According to GGA-PBEsol, (Al,Ti):Hf0.5Zr0.5O2, tetragonal P42/nmc, 6.25% Al plus 3.12% Ti cation-site substitution with compensating vacancies on 1.56% of O sites (0 GPa, Zr15Hf14Al2TiO63 quasirandom supercell, single configuration) (remark: the same calculation in r2SCAN+rVV10 missed its lab check; the tetragonal cell is distorted, and is tetragonal only on average) has an energy relative to the polar Pca21 phase of -8.5 meV per formula unit. According to HSE06 ΔSCF on r2SCAN+rVV10 geometries, a surface O atom (bonded to 2 Al, and to Si of the adsorbate; 0.3 Å above the adsorbate-free surface's top heavy atom) beside intact adsorbed SiH3Cl on clean (0001)-oriented α-Al2O3 surface (θ = 0.73 nm⁻²) (remark: its lab check passed, but had no case like this; partly dissociated, with a bond stretched by over 18%; at best metastable, as a reacted form is lower; a bond of the surface opens) has a core-level O 1s binding energy (from the vacuum level of the adsorbate-free surface, calibrated to one measured line) of 537.30 eV and a core-level O 1s binding-energy shift (relative to the substrate's own line) of 2.06 eV. At the DD-PBE0 on HSE06 geometries level, a substitutional S atom paired with a substitutional Ge atom in cubic diamond (carbon) (charge -1, spin 1/2, about Cs symmetry, nucleus: Ge with 3 C at 1.77 to 1.78 Å and 1 S at 1.98 Å, part of the defect, 2.71 Å from the atom with the most spin) (remark: the isotropic part lacks core polarization) shows an isotropic ⁷³Ge hyperfine coupling a of -15.1 MHz and an axial ⁷³Ge hyperfine coupling b (A∥ = a + 2b) of -0.29 MHz. At the r2SCAN+rVV10 level, the band of the Si-O stretch of OH bonded to Si (one mode per cell) at the reacting site after the step O-SiMe3* + InMe3 → O-InMe2* + SiMe4 (earlier: SiMe3(NMe2) binds at O-H and loses NMe2 as HNMe2) on α-cristobalite SiO2(101) slab bearing 4.9 single silanols (≡Si-OH) per square nanometer of surface (lateral cell size 1.6 nm²) (remark: such values missed their lab check in r2SCAN+rVV10; the product may have lower forms) shows a harmonic wavenumber of 929 cm-1 and a harmonic wavenumber with D in place of H of 929 cm-1. At the r²SCAN level, an O atom (bonded to 2 In and 2 Ga; to 1 In and 2 Ga without the defect; 3.08 Å from the defect) at an O vacancy holding one H (charge +1; as H on metal; the missing O was bonded to 2 Ga and 1 Zn; nearest metals Ga at 1.7 Å, Zn at 2.2 Å, Ga at 2.2 Å, Zn at 2.8 Å and Ga at 3.2 Å) in In-Ga-Zn oxide (amorphous, 2:3:1 metal atomic ratio) (remark: not checked against measurements; a learned potential made the glass; includes a lasting rearrangement of the glass; without the cell's charged background, about 0.2 eV higher per unit of positive charge; with the core hole its sign may differ) shows an initial-state O 1s binding-energy shift (relative to its element's mean in the defect-free film) of 0.36 eV and an initial-state O 1s binding-energy shift (relative to the same atom without the defect) of 0.29 eV. According to harmonic transition-state theory on RPBE//rev-vdW-DF2, the formation of Co(CO)3* and CO* from Co(CO)4* on the Co/Si-terminated (100) facet of CoSi already carrying 13.7 Si adatoms per nm² (simulation cell of 1.17 nm² in the surface plane) (remark: the saddle has no imaginary mode on a rigid slab; the surface itself rearranges; may be too fast, as any rise to the separated fragments isn't counted) has a log10 of the reaction probability per collision from the gas (300 °C) of -2.5. At the harmonic transition-state theory on optB88-vdW//rev-vdW-DF2 level, breakdown of SiFCH3 already adsorbed on Co/Si-terminated CoSi2(110) into CH3* and SiF* (remark: the same calculation in rev-vdW-DF2 missed its lab check on barriers) shows a log10 of the forward rate constant in s⁻¹ (200 °C) of 1.5, a log10 of the forward rate constant in s⁻¹ (300 °C) of 3.4, a log10 of the forward rate constant in s⁻¹ (400 °C) of 4.7 and a log10 of the backward rate constant in s⁻¹ (300 °C, per site at unit coverages) of 3.7. According to r²SCAN, an O atom (bonded to 3 In; 3.39 Å from the defect) at interstitial H (charge +1; as a hydroxyl; nearest metals Ga at 2.3 Å, In at 2.7 Å, Ga at 3.1 Å, In at 3.3 Å and Ga at 3.3 Å) in amorphous ternary oxide containing indium and gallium in a mole ratio of 1 to 2 (remark: such values missed their lab check; a learned potential made the glass) has a quadrupole coupling C_Q of ¹⁷O of 4.44 MHz and a field-gradient asymmetry η of 0.22. According to r2SCAN+rVV10, Co_2 supported on Ge(100)(2×1)-H, two H per dimer (one on each dimer atom) (most stable isomer identified, with any surface reaction) (remark: this method missed its lab check; it reacts with the surface, and a lower structure may well be missing) has a binding energy per atom against free atoms (positive if bound) of 3.18 eV. According to r²SCAN, W self-diffusion along the coherent interface of W(001) with TiN(001) (near-coincidence 1:1 cell, rotated through 0°, TiN layer under 5.9% and 5.9% in-plane strain) (remark: this method missed its lab check; an idealized interface) has an activation energy including any defect formation (along [010]) of 5.66 eV, an activation energy including any defect formation (along [-100]) of 5.66 eV and an activation energy in the easiest direction minus the bulk's of 0.18 eV. At the LC-ωPBE-D3(BJ)/SMD//B3LYP-D4 level, Si-N bond scission by aqueous H3PO4 in SiF3-NHSi(NH2)3 (a model cluster for Si3N4) (3 additional explicit water molecules, 1 M etchant, associative mechanism) (remark: this method missed its lab check; the change with temperature is unreliable; ωB97M-V's Si-N barriers are far below those from measured etch rates) shows a log10 of the Eyring rate per bond in s⁻¹ (80 °C, 1 mol/L of etchant) of 7.3 and a log10 of the Eyring rate per bond in s⁻¹ (160 °C, 1 mol/L of etchant) of 8.2. At the LAK with a full core hole on r2SCAN geometries level, an O atom (neighbours In at 2.09 Å (which has 5 O), In at 2.10 Å (6 O), In at 2.13 Å (5 O)) in amorphous ternary oxide containing indium and zinc in a mole ratio of 5 to 1 (sample 6, generated by quenching, no defect introduced, smeared by 1 eV, energy axis anchored to the peak position measured for ZnO) (remark: not checked against measurements; a learned potential made the glass) shows a peak cross-section of the O K-edge absorption (1st of 3 peaks) of 1.01 Mb, a peak cross-section of the O K-edge absorption (2nd of 3 peaks) of 0.64 Mb and a peak cross-section of the O K-edge absorption (3rd of 3 peaks) of 0.65 Mb. According to rev-vdW-DF2, Ti(NMe₂)₄ on bare Ta(110) (non-dissociative adsorption, θ = 0.81 nm⁻²) has a shortest bond from adsorbate N to surface Ta of 2.22 Å. According to PBEsol on HSE06 geometries, a Si substitutional on La paired with a Ge substitutional on La in hexagonal lanthanum oxide (charge +1, spin 1/2, about C1 symmetry, nucleus: La with 7 O at 2.31 to 3.01 Å, 4.88 Å from the atom with the most spin) (remark: this charge is never the stable one; the isotropic part lacks core polarization) has an isotropic ¹³⁹La hyperfine coupling a of 18.2 MHz and an axial ¹³⁹La hyperfine coupling b (A∥ = a + 2b) of 2.83 MHz. At the rev-vdW-DF2 level, the reaction MoO2(acac)2* + O* → MoO2(CH3C(O)CHC(CH2)O)(acac)* + OH* on Mo(321) (acac: acetylacetonate) (remark: this method missed its lab check; the barrier may be far too high, as the path may not begin at the reactant's lowest pose) shows an activation barrier from the separately adsorbed reactants of 1.50 eV. At the r²SCAN level, a Ga atom (neighbours O at 1.80, 1.85, 1.88 and 1.93 Å; nearest metal Ga at 2.98 Å; 7.28 Å from the defect) at an O vacancy (charge +1; the missing O was bonded to 3 Ga; nearest metals Ga at 1.9 Å, Ga at 2.2 Å, Ga at 3.1 Å, Ga at 3.1 Å and Ga at 3.2 Å) in amorphous-phase Ga2O3 (remark: a learned potential made the glass; this form is never the stable one in HSE06) shows a net s spin on the atom (in its PAW sphere) of 0.013 electrons, a net p spin on the atom (in its PAW sphere) of 0.013 electrons and a net d spin on the atom (in its PAW sphere) of 0.003 electrons.